formula & space group & case & theory & result & experiment \\
\hline
BaY2O4 & Fd-3m & - & r2SCAN & orientationally averaged effective hole mass (harmonic average) 1.434 m0; VRH shear modulus G 33.86 GPa; Young's modulus (Voigt–Reuss–Hill average) 92.28 GPa; elastic stiffness constant C11 138.3 GPa; elastic stiffness constant C12 98.73 GPa; elastic stiffness constant C44 48.49 GPa & BaY2O4 (orthorhombic, Pnma): Young's modulus = 108 GPa \\
WZnAl2 & I-4m2, #119 & Ta_W defect, 1 in every 9 substituted & LDA & N(E) within ~0.4 eV of E_F 0.228 states/eV per atom & - \\
Th2NBiO & I-4m2, #119 & (100)-oriented surface, 4.1 Å thick & HSE06 & electron affinity (EA) 1.98 eV & - \\
Zr6AlAs2 & - & (10-10) film, about 13 Å thick (on the ordered crystal's own axes), with Hf for the outermost Zr & LDA & N(E) within ~0.2 eV of E_F 0.956 states/eV per atom & - \\